{"compound": "CdGeBr2Cl4", "system": "sheet", "method": "optB88-vdW", "ionization potential [eV]": 7.40}
{"compound": "SnSi2", "space_group": "P3m1", "system": "(11-20) surface, 6.2 Å film, hydrogen-capped", "method": "HSE06@PBE", "ionization potential [eV]": 5.13}
{"compound": "CdCl2-type cobalt dichloride", "system": "ultrathin sheet, 3-layer-thick film", "method": "MS2", "ionization potential [eV]": 6.91}
{"compound": "AlB3N2P2", "space_group": "Cm, monoclinic", "system": "ultrathin sheet, 2-layer-thick film", "method": "PBEsol+D3", "remark": "doubtful", "ionization potential [eV]": 5.36}